DFT results

DFT-r2SCAN predicts that GaMnY$_2$C (P4/mmm) has a mean interband ε2 from 800 to 2500 nm of 20.
DFT-r2SCAN gives Cu$_3$Pt$_3$Sc$_2$ (Pmmm) a mean interband ε2 from 800 to 2500 nm of 29.
DFT-r2SCAN predicts that Ru$_4$TaZr$_3$ (R$\bar{3}$m) has a mean interband ε2 from 800 to 2500 nm of 31.
DFT-r2SCAN gives Al$_{12}$Ni$_7$La$_2$ (P$\bar{6}$) a mean interband ε2 from 800 to 2500 nm of 38.
DFT-r2SCAN predicts that Zr4InC2 (R-3m) has a mean interband ε2 from 800 to 2500 nm of 25.
DFT-r2SCAN predicts that Sn$_3$Y$_5$Ge (P6$_3$/mcm) has a mean interband ε2 from 800 to 2500 nm of 27.
DFT-r2SCAN gives ZnRhLaSi$_2$ (I$\bar{4}$m2) a mean interband ε2 from 800 to 2500 nm of 27.
DFT-r2SCAN predicts that GaCo$_2$Nb$_2$ (Immm) has a mean interband ε2 from 800 to 2500 nm of 45.